Calculations on a single interstitial Be atom in a-Ta$_{75}$Si$_{25}$ (relaxed from the largest voids, mean over sites) with RPBE on r2SCAN geometries (remark: not checked against measurements; a learned potential made the glass) yield a solution energy referenced to bulk Be of 0.12 eV.

Calculations on Si$_3$H$_8$ adsorbed on (100)-oriented CoSi with Co/Si termination after predeposition of 13.7 Si atoms/nm² (1.17 nm² cell) with optB88-vdW//rev-vdW-DF2 (remark: the same calculation in rev-vdW-DF2 missed its lab check on clean surfaces; an adsorbate has partly split; an adsorbed state may be short-lived; it may split as it lands; it binds differently on the clean surface) yield a ΔE$_{ads}$ relative to the clean surface (positive = weaker adsorption) of 2.47 eV.